Q: What does hybrid DFT (HSE06) give for LiIn2AlSb2Te2 in P-421m, #113?
A: The computed min. direct gap is 1.27 eV and the computed band gap with SOC is 1.02 eV.

Task: estimate the DFT (r2SCAN) result for Mn3FeGe2 in Ibam, #72.
Answer: bulk elastic modulus 94 GPa

Task: estimate the hybrid DFT (HSE06) result for CeZr6Sn16TcO48 in P-31m.
Answer: computed Eg 2.82 eV

Task: estimate the DFT (r2SCAN) result for RePtAg in R-3m, #166.
Answer: modulus of elasticity in shear 77 GPa and modulus of elasticity in tension 206 GPa

Task: estimate the r2SCAN+rVV10 result for the Zr2As(110) surface in P4/nmm, #129.
Answer: work function Φ 3.63 eV

Task: estimate the DFT (r2SCAN) result for Ta8SeS in P21/m, #11.
Answer: volume 18.1 A^3/atom

Q: What does hybrid DFT (HSE06) give for AgScHfSe4 in Imma, #74?
A: The magnetic moment is 0.00 μB/atom.

Q: What does DFT (r2SCAN) give for a neutral vacancy on the oxygen sublattice (v_O) in CuV2O5 in P1, #1?
A: The E_vac (most electronegative element) is 3.40 eV and the change in net spin moment caused by a single vacancy is 2 μB.

Task: estimate the DD-RSH-CAM result for X2-Sc2SiO5.
Answer: computed Eg 8.33 eV

Q: What does DFT (r2SCAN) give for Mn5Rh4Au4Sn in Cmmm, #65?
A: The largest site-resolved magnetic moment is 4.07 μB, the saturation magnetization is 0.00 T, the absolute value of the spin polarization at EF is 0.00 % and the energy change from FM to the most stable non-FM ordering is -5 meV per magnetic atom.

Q: What does DFT (r2SCAN) give for Ba4Nd2Cu5TaO14 in Pmm2, #25 (remark: 4f moments left out)?
A: The magnetic moment is 0.00 μB/atom.

Q: What does DFT (r2SCAN) give for Ti24Sn12O in P-62m, #189 (non-spin-polarized)?
A: The volume is 18.0 A^3/atom.

Q: What does r2SCAN+rVV10, against HSE06's band edges give for an interstitial hydrogen atom (H_i) in MgCd3Te4 in I-42m, #121?
A: The position of the defect's donor level below E_CBM is 0.80 eV, the acceptor transition level relative to the valence band maximum is 1.21 eV, the ionisation energy of the defect's deepest level with respect to the closer band edge is 0.80 eV and the H⁺ interstitial formation energy at the valence band edge is 0.93 eV.

Q: What does DFT (r2SCAN) give for Sc8RuPd5CuAu in P4/nmm?
A: The formation enthalpy is -0.79 eV atom⁻¹.

Q: What does DFT (r2SCAN) give for scheelite-type ErVO4?
A: The formation enthalpy is -3.30 eV atom⁻¹.

Task: estimate the DFT (r2SCAN) result for Na2Ti4O9 in C2/m, #12.
Answer: modulus of elasticity in shear 55 GPa and modulus of elasticity in tension 144 GPa